Within PBEsol, Pb2ZnTe3 (space group I-4m2) is found to have a density of 6.155 g/cm³, a mean distance to the nearest neighbour of 2.882 Å, a lattice constant a of 4.554 Å, a lattice constant c of 22.44 Å and a mean distance from the Pb site to its 4 nearest neighbours of 3.100 Å.
Within PBE, TiO2 (space group Fd-3m) (+1.5% biaxial strain in the (001) plane) is found to have a density of 1.777 g/cm³, a mean distance to the nearest neighbour of 1.824 Å, a shortest distance from Ti to its first shell of neighbours of 1.824 Å, a longest distance from Ti to its first shell of neighbours of 1.824 Å and a strain normal to the (001) plane of -2.346 %. In the lab, unstrained TiO2 (phase not stated) shows a density of 4.26 g/cm³.
TiSnSe (space group P3m1) was studied in PBEsol, where its density equals 6.687 g/cm³, its mean distance to the nearest neighbour equals 2.626 Å, its lattice constant a equals 3.342 Å, its lattice constant c equals 6.304 Å and its mean distance from the Se site to its 3 nearest neighbours equals 2.490 Å.
PtMo3Se5Te3 (space group P3m1) was studied in rev-vdW-DF2, where its density equals 7.829 g/cm³, its mean distance to the nearest neighbour equals 2.600 Å, its lattice constant a equals 3.410 Å, its lattice constant c equals 26.55 Å and its mean distance from the Pt site to its 6 nearest neighbours equals 2.656 Å.